| Crystal | Space group | Case | experimental value | Method | Calculated band gap [eV] |
|---|---|---|---|---|---|
| WCrNi | Imma | -1% biaxial strain in the (010) plane | - | r²SCAN | 0.00 |
| AlNbO4 | #18 | -1% equibiaxial strain in (100) | - | HSE | 3.80 |
| Be2Cd3Te5 | #44 | - | - | r²SCAN | 1.83 |
| Ge2Ta | #129 | - | Ge2Ta (C40, P6222): band gap = 0 eV (a metal, no gap) | optB86b-vdW | 0.00 |
| Nb2ReSe8W | #187 | - | - | PBEsol+DMFT | 0.00 |
| AgCu4In3 | #156 | - | - | r²SCAN | 0.00 |
| AsITe | #11 | +1.2% equibiaxial strain in (100) | - | rev-vdW-DF2 | 0.86 |
| AsBaO6Sb | #149 | - | - | HSE | 4.95 |